Calculations on CsCl-type RhAl(110) roughened by a compact island of about half a monolayer of its own atoms (simulation cell covering 100 Å² of surface) with r2SCAN + Boltzmann transport (remark: this method missed its lab check on pure metals; a wider cell would probably scatter more) yield a diffuse scattering fraction 1 - p (0 for specular scattering) of 0.512, a Δρ·d per surface, thick-film limit, averaged over current directions of 14.48 μΩ cm nm, a surface-scattering contribution to the resistivity–thickness product per surface, thick-film limit, current along [001] of 20.72 μΩ cm nm and a surface-scattering contribution to the resistivity–thickness product per surface, thick-film limit, current along [11̄0] of 8.18 μΩ cm nm.
Calculations on hcp Ru(10-11) roughened by a half-monolayer strip of its own atoms between two straight steps (cut with its top layer 0.34 Å above the next, steps about 14.6 Å apart, 79 Å² surface cell) with PBEsol + Boltzmann transport (remark: the same calculation in r2SCAN missed its lab check) yield a diffuse scattering fraction 1 - p (0 for specular scattering) of 0.651, a Δρ·d per surface, thick-film limit, averaged over current directions of 5.89 μΩ cm nm, a Δρ·d per surface (thick-film limit, current along [12̄10], parallel to the steps) of 4.12 μΩ cm nm and a surface-induced resistivity increment times thickness, Δρ_s·d, per surface (thick film, transport along [101̄2̄], perpendicular to the steps) of 7.67 μΩ cm nm.
With r2SCAN + Boltzmann transport, we obtain for IrAl (110) face, CsCl-type, carrying 7.9 deposited oxygen atoms per square nanometre, put down at random and annealed (sample-averaged (N = 2), 101 Å² surface area per cell) (remark: this method missed its lab check on pure metals; a wider cell would probably scatter more) a diffuse scattering fraction 1 - p (0 for specular scattering) of 0.435, a Δρ·d per surface, thick-film limit, averaged over current directions of 18.89 μΩ cm nm, a surface-scattering contribution to the resistivity–thickness product per surface, thick-film limit, current along [001] of 12.30 μΩ cm nm and a surface-scattering contribution to the resistivity–thickness product per surface, thick-film limit, current along [11̄0] of 25.25 μΩ cm nm.
With r2SCAN + Boltzmann transport, we obtain for bcc Mo(111) with a thin TiN capping layer made by melt-quenching (surface cell of 155 Å², layer of 44 atoms/nm², ensemble average over 2 samples) (remark: this method missed its lab check; a learned potential made the layer; so thin a layer can crystallize, which makes the result depend on the cell; a lower electronic state was found but not used) a diffuse scattering fraction 1 - p (0 for specular scattering) of 0.779 and a Δρ·d per surface, thick-film limit of 9.00 μΩ cm nm.
With PBEsol + spin-orbit coupling + Boltzmann transport, we obtain for N adatom on fcc Ir(111), one per surface cell (simulation cell covering 102 Å² of surface) (remark: the same calculation in r2SCAN missed its lab check) a diffuse scattering fraction 1 - p (0 for specular scattering) of 0.689, a Δρ·d per surface, thick-film limit of 4.29 μΩ cm nm, a diffuse-scattering cross-section of a single defect of 19.9 Å² and a rise in ρd above the clean-surface value, normalised to one defect per nm² of 1.24 μΩ cm nm.
With r2SCAN + Boltzmann transport, we obtain for bcc Mo(100) roughened by 0.75 monolayer of its own atoms on random lattice sites (mean of 2 samples, 159 Å² surface cell) (remark: this method missed its lab check; the bare face reconstructs in this cell) a diffuse scattering fraction 1 - p (0 for specular scattering) of 0.829 and a Δρ·d per surface, thick-film limit of 10.61 μΩ cm nm.
Calculations on Cu-terminated C2/m CuAl(20-1) with a flat, clean surface (cut with its top layer 0.84 Å above the next (Al) layer, primitive surface cell, cell with β = 125°) with LAK + Boltzmann transport (remark: the same calculation in r2SCAN missed its lab check on pure metals) yield a diffuse scattering fraction 1 - p (0 for specular scattering) of 0.695, a Δρ·d per surface, thick-film limit, averaged over current directions of 16.79 μΩ cm nm, a surface-scattering contribution to the resistivity–thickness product per surface, thick-film limit, current along [010] of 8.39 μΩ cm nm, a surface-scattering contribution to the resistivity–thickness product per surface, thick-film limit, current along [102] of 25.12 μΩ cm nm, a diffuse scattering fraction 1 - p before relaxation (0 for specular scattering) of 0.691 and a fully diffuse value of one surface's contribution to (ρ − ρ_0)d in a thick film of 24.17 μΩ cm nm.
With PBEsol + Boltzmann transport, we obtain for Si-terminated MnP-type NiSi(001) with one adsorbed H atom per cell (cut with its top layer 0.59 Å above the next (Ni) layer, 103 Å² surface cell) (remark: the same calculation in r2SCAN missed its lab check on pure metals; the bare face reconstructs in this cell) a diffuse scattering fraction 1 - p (0 for specular scattering) of 0.473, a Δρ·d per surface, thick-film limit, averaged over current directions of 8.20 μΩ cm nm, a surface-scattering contribution to the resistivity–thickness product per surface, thick-film limit, current along [010] of 9.91 μΩ cm nm, a surface-scattering contribution to the resistivity–thickness product per surface, thick-film limit, current along [100] of 6.52 μΩ cm nm, a diffuse-scattering cross-section of a single defect of 5.3 Å² and a rise in ρd above the clean-surface value, normalised to one defect per nm² of 0.92 μΩ cm nm.
With LAK + Boltzmann transport, we obtain for Cl adatom on fcc Rh(111), one per surface cell (simulation cell covering 100 Å² of surface) (remark: the same calculation in r2SCAN missed its lab check) a diffuse scattering fraction 1 - p (0 for specular scattering) of 0.779, a Δρ·d per surface, thick-film limit of 4.03 μΩ cm nm, a diffuse-scattering cross-section of a single defect of 12.5 Å² and a rise in ρd above the clean-surface value, normalised to one defect per nm² of 0.65 μΩ cm nm.
With LAK + Boltzmann transport, we obtain for 0.75 ML Cu/fcc Cu(110) with random lattice-site occupation (sample-averaged (N = 2), 108 Å² surface area per cell) (remark: the same calculation in r2SCAN missed its lab check) a diffuse scattering fraction 1 - p (0 for specular scattering) of 0.275, a Δρ·d per surface, thick-film limit, averaged over current directions of 3.62 μΩ cm nm, a surface-scattering contribution to the resistivity–thickness product per surface, thick-film limit, current along [11̄0] of 3.23 μΩ cm nm and a surface-scattering contribution to the resistivity–thickness product per surface, thick-film limit, current along [001] of 4.02 μΩ cm nm.
Calculations on fcc Al(100) with one adsorbed C atom per cell (128 Å² surface cell) with LAK + Boltzmann transport (remark: the same calculation in r2SCAN missed its lab check) yield a diffuse scattering fraction 1 - p (0 for specular scattering) of 0.381, a Δρ·d per surface, thick-film limit of 4.41 μΩ cm nm, a diffuse-scattering cross-section of a single defect of 40.0 Å² and a rise in ρd above the clean-surface value, normalised to one defect per nm² of 4.63 μΩ cm nm.
With PBEsol + spin-orbit coupling + Boltzmann transport, we obtain for atomically smooth, adsorbate-free Si-terminated WSi₂(101) in the C11b structure (terminated with the top layer 0.99 Å above the next ((W)) layer, (1×1) surface cell) (remark: the same calculation in r2SCAN missed its lab check on pure metals) a diffuse scattering fraction 1 - p (0 for specular scattering) of 0.486, a Δρ·d per surface, thick-film limit, averaged over current directions of 47.93 μΩ cm nm, a surface-scattering contribution to the resistivity–thickness product per surface, thick-film limit, current along [010] of 4.76 μΩ cm nm, a surface-scattering contribution to the resistivity–thickness product per surface, thick-film limit, current along [101̄] of 89.54 μΩ cm nm, a diffuse scattering fraction 1 - p before relaxation (0 for specular scattering) of 0.484 and a fully diffuse value of one surface's contribution to (ρ − ρ_0)d in a thick film of 98.56 μΩ cm nm.